Q: What does DFT (r2SCAN) give for the 42 Zn atoms in a-InGaZnO (In:Ga:Zn = 1:3:6) (pristine structure from quench run 8) (remark: not checked against measurements; a learned potential made the glass)?
A: The mean initial-state 1s binding energy of the 3 Zn atoms bound to 3 O minus that of all Zn atoms is 0.65 eV, the mean initial-state 1s binding energy of the 36 Zn atoms bound to 4 O minus that of all Zn atoms is -0.03 eV and the mean initial-state 1s binding energy of the 3 Zn atoms bound to 5 O minus that of all Zn atoms is -0.24 eV.